Computed values

| formula | case | functional | remark | intensity-weighted mean harmonic frequency [1/cm] |
|---|---|---|---|---|
| α-cristobalite SiO2(101) with 4.9 single silanols per nm² | band of the antisymmetric deformation of CH3 bonded to Si (6 modes per cell) at the reacting site before the step O-SiMe3* + Sn(NMe2)4 → O-Sn(NMe2)3* + SiMe3(NMe2) (earlier: SiMe3(NMe2) binds at O-H and loses NMe2 as HNMe2), 1.6 nm² cell | PBEsol | such values missed their lab check in r2SCAN+rVV10 | 1389 |